DFT results

With r²SCAN, we obtain for tetragonal Mn₃FeCo₄Bi₂ (I4/mmm, no. 139) a ρ_calc of 9.37 g cm⁻³, an energy above the lowest-energy combination of other phases of 115 meV/atom, a crystal binding energy relative to isolated atoms of 3.83 eV per atom and a density of states at the Fermi level of 0.41 per eV per atom.
With GGA-PBEsol, we obtain for PdGe2 (Cmce) a compression modulus of 120 GPa.
With r2SCAN+rVV10, we obtain for orthorhombic Co₂GeSe (Pmn2₁, no. 31) a modulus of elasticity in shear of 73 GPa and an elastic modulus of 184 GPa.
With r²SCAN, we obtain for orthorhombic CaNb₂O₄ (Pbcn, no. 60) a net magnetization of 0.0 μB per atom.
With r²SCAN, we obtain for tetragonal LaPd₅CuSn (P4/mmm, no. 123) a ρ_calc of 10.39 g cm⁻³, an energy above the lowest-energy combination of other phases of 45 meV/atom, a crystal binding energy relative to isolated atoms of 4.53 eV per atom and a density of states at the Fermi level of 0.24 per eV per atom.
Calculations on the (0001) face of trigonal Hf₄Sb₂N₃ (P3̄m1, no. 164) with r²SCAN yield a work function φ of 4.4 eV.
With r2SCAN+rVV10, we obtain for trigonal Ni₂AlSe₄ (P3̄m1, no. 164) (remark: the magnetic order is undecided) a maximum local magnetic moment of 1.20 Bohr magnetons, a μ_0M_s of 0.07 T and a spin polarization ratio at the Fermi energy (absolute value) of 70 %.
Calculations on RaZrTi5O3N5 (I4/mmm) with r²SCAN yield a net magnetization of 0.0 μB per atom.
With r²SCAN, we obtain for the (001) face of tetragonal Cu₇Sb₂Te₂ (P4mm, no. 99) a surface energy of 0.2 J m-2.
With r2SCAN+rVV10, we obtain for orthorhombic NaBi₃O₃SICl (Pmma, no. 51) a compression modulus of 38 GPa.
Calculations on tetragonal Zr₂Ti₃Si₄ (P4₁2₁2, no. 92) with r²SCAN yield an average energy of a set of vacancies of 2.79 eV.
With r²SCAN, we obtain for monoclinic Na₃Y₄AgSe₆S₂ (P2/m, no. 10) a formation energy from the elements of -1.9 eV per atom.
With r²SCAN, we obtain for ScPd7 (Cmmm) a net magnetization of 0.0 μB per atom.
Calculations on hexagonal Ge₂WN₄ (P6₃/mmc, no. 194) with r²SCAN yield a formation energy from the elements of -0.3 eV per atom.
With r2SCAN+U+rVV10, we obtain for orthorhombic CuReO₄ (Cmcm, no. 63) a formation energy from the elements of -1.5 eV per atom.
Calculations on the (100) face of orthorhombic Li₂GeSe₂S (Cmc2₁, no. 36) (against: water) with HSE06, as a correction to r2SCAN+rVV10 yield a HSE06 ionization potential of 6.17 eV and an electron affinity χ calculated with HSE06 of 3.38 eV.